formula	space group	case	functional	remark	result	experiment
CaCo4Sn6	I-42m, no. 121	-	DFT-r2SCAN	metallic, and in good metals electrons carry most of the heat	bulk over shear modulus 1.75; longitudinal sound speed 4.88 km/s; transverse sound speed 2.78 km/s; mean sound speed 3.09 km/s; Debye temperature 345 K; minimum lattice thermal conductivity 0.82 W/(m K)	-
Sr2AgRuO6	R3	-	DFT-HSE06	-	calculated least direct gap 0.83 eV	-
Cu3Ti(PO4)4	Pm, no. 6	-	r²SCAN shifted to the HSE06 gap	-	refractive index at 589 nm (at 35° from c) 1.64; refractive index at 589 nm (at 33° from a) 2.04; refractive index at 589 nm (along b) 2.93	-
Y2ScAg3	P4/mmm	-	DFT-r2SCAN	-	interband ε2 (3 eV) 6.7; interband ε2 (5 eV) 5.2	-
Ba2YB18	P4/mmm, no. 123	-	DFT-r2SCAN	-	permittivity at 633 nm (ε1) 6.6; permittivity at 633 nm (ε2) 1.0	-
Na4LiCl5	C2/m	-	DFT-r2SCAN	-	energy above hull 11 meV/atom; cohesive energy 3.32 eV/atom; density 2.18 g/cm³	-
HgPaI6	C2/m	-	r²SCAN+rVV10	-	site moments (Pa) 1.03 μB	-
PbS2	Pnnm	-	r²SCAN+rVV10 shifted to the HSE06 gap	-	refractive index at 589 nm (along a) 3.28; refractive index at 589 nm (along b) 2.82; refractive index at 589 nm (along c) 3.05	-
Ba5Sb9	Fdd2	-	DFT-HSE06	-	calculated band gap 0.0 eV	-
zirconium monogermanide	Fm-3m, no. 225	-	DFT-r2SCAN	-	mean Bader basin volume (Zr) 15.0 Å³; mean Bader basin volume (Ge) 25.9 Å³	-
K2CdSnCl6	R3, no. 146	-	r²SCAN+rVV10	-	volume 29 Å³/atom	-
YAg3Sc2S6	C2/m, no. 12	-	DFT-r2SCAN	-	elastic constant (C44) 29.3 GPa; elastic constant (C55) 21.6 GPa; elastic constant (C66) 15.2 GPa; elastic constant (C15) 13.5 GPa; elastic constant (C25) 9.0 GPa; elastic constant (C35) 27.6 GPa	-
Y2Ir5InSi2	P4/mbm, no. 127	-	DFT-r2SCAN	-	permittivity at 633 nm (ε1) 2.7; permittivity at 633 nm (ε2) 14	-
Ba2Sn2S5	C2/m	-	r²SCAN+rVV10	-	states at the Fermi level per eV per atom of its element (Ba 5d) 0.014; states at the Fermi level per eV per atom of its element (Sn 5s) 0.065; states at the Fermi level per eV per atom of its element (Sn 5p) 0.023; states at the Fermi level per eV per atom of its element (S 3p) 0.036	-
Rb2UO4	I4/mmm	-	DFT-r2SCAN	-	shear modulus 26.9 GPa; Young's modulus 70.0 GPa; Poisson ratio 0.30; density 5.92 g/cm³; hydrostatic bulk modulus 56.1 GPa; universal anisotropy index 3.0	-
Ba2SrUO6	P2_1/c, no. 14	-	DFT-r2SCAN	-	distance to the next valence band 0.00 eV	-
BaSrPdGa	R3m, no. 160	-	r²SCAN+rVV10	-	reflectance (450 nm) 50 %; reflectance (550 nm) 60 %; reflectance (633 nm) 58 %; reflectance (650 nm) 59 %	-
MnNi12Si3	P4/mmm	-	DFT-r2SCAN	-	volume 11 Å³/atom	-
BaLa4Cr4TiO15	C2/c	-	r²SCAN+U	-	electrons per atom (filled shells, Cr 3d) 4.1; band centre from the valence band top (filled shells, Cr 3d) -2.32 eV; electrons per atom (filled shells, Ti 3d) 1.9; band centre from the valence band top (filled shells, Ti 3d) -4.26 eV; electrons per atom (filled shells, O 2p) 4.9; band centre from the valence band top (filled shells, O 2p) -3.18 eV	-
Y3AgAl3Si2	P-62m, no. 189	-	DFT-r2SCAN	-	electrons per atom (filled shells, Y 4d) 2.2; band centre from the Fermi level (filled shells, Y 4d) -2.60 eV; electrons per atom (filled shells, Ag 4d) 9.7; band centre from the Fermi level (filled shells, Ag 4d) -6.28 eV; electrons per atom (filled shells, Al 3p) 2.3; band centre from the Fermi level (filled shells, Al 3p) -3.50 eV	-
Tl2PbCr2O8	R-3m, no. 166	-	DFT-r2SCAN	-	nearest neighbours (Cr–O) 1.62 Å; nearest neighbours (Pb–O) 2.58 Å; nearest neighbours (Tl–O) 2.61 Å	-
YSc2Ni4Si4	Immm	-	DFT-r2SCAN	-	mean interband ε2 from 800 to 2500 nm 20	-
YMgZr2Ir4	R-3m, no. 166	-	DFT-r2SCAN	-	absorption of a small sphere in water (400 to 700 nm) 16 μm²/μm³; absorption of a small sphere in water (700 to 1350 nm) 6.1 μm²/μm³	-
mackinawite (FeS)	P4/nmm	-	r²SCAN+rVV10	-	gap slope with pressure -61.5 meV/GPa; calculated gap slope with log volume 1.62 eV; calculated least direct gap slope with log volume 1.39 eV; log moment slope with log volume 0.21; hydrostatic bulk modulus 26.4 GPa	FeS (phase not stated): bulk modulus 73 GPa
La3Mg3IrPd2	P-62m, no. 189	-	DFT-r2SCAN	-	mean Bader basin volume (La) 24.2 Å³; mean Bader basin volume (Mg) 8.6 Å³; mean Bader basin volume (Ir) 44.8 Å³; mean Bader basin volume (Pd) 34.8 Å³	-
Pd8SnAs2	C2/m	-	DFT-r2SCAN	-	colour CIELAB (L*) 79; colour CIELAB (a*) -3; colour CIELAB (b*) 7; colour CIELAB (C*) 8	-
Pu3Ga	Pm-3m	-	DFT-r2SCAN	-	nearest neighbours (Pu–Ga) 3.26 Å; nearest neighbours (Pu–Pu) 3.26 Å	-
Ti2PdSi2	P4/mbm, no. 127	-	DFT-r2SCAN	-	absorption of a small sphere in water (400 to 700 nm) 14 μm²/μm³; absorption of a small sphere in water (700 to 1350 nm) 4.9 μm²/μm³	-
CaHf4N6	Cmcm, no. 63	-	r²SCAN + spin-orbit coupling	-	valence spin splitting 0.00 meV; valence spin splitting coefficient α 0.00 eV Å; conduction spin splitting 0.00 meV; conduction spin splitting coefficient α 0.00 eV Å	-
CoRh2Ir	I4/mmm, no. 139	recoil-free γ-ray resonance absorption by iridium-193	DFT-r2SCAN	-	isomer shift against Ir metal (Ir) 0.73 mm/s	-
Ca3LaMg4	P4/mmm, no. 123	-	DFT-r2SCAN	-	interband ε2 (3 eV) 6.3; interband ε2 (5 eV) 2.7	-
C16H13ClN2S	P-1, no. 2	-	r²SCAN+rVV10	-	bulk over shear modulus 2.15; longitudinal sound speed 3.44 km/s; transverse sound speed 1.84 km/s; mean sound speed 2.06 km/s; Debye temperature 284 K; minimum lattice thermal conductivity 0.85 W/(m K)	-